DFT results

Within r2SCAN on HSE06 geometries, a Fe–Li defect pair (Fe_Ga–Li_Ga) in monoclinic gallium(III) oxide (charge state 0, total spin 5/2, Ga sites with CN = 4 (avg. Ga–O 1.84 Å) and CN = 6 (avg. 2.00 Å), point group ≈ C1) is found to have a N↑ − N↓ summed over all Fe atoms of 3.38 electrons, a N↑ − N↓ summed over all Ga atoms of 0.02 electrons, a N↑ − N↓ summed over all Li atoms of 0.00 electrons and a N↑ − N↓ summed over all O atoms of 1.60 electrons.
Within DFT-HSE06, Fe on Mg's site in MgO (Fm-3m) (charge -1, spin 3/2, about D2h symmetry) is found to have a N↑ − N↓ summed over all Fe atoms of 2.85 electrons, a N↑ − N↓ summed over all Mg atoms of -0.01 electrons and a N↑ − N↓ summed over all O atoms of 0.15 electrons.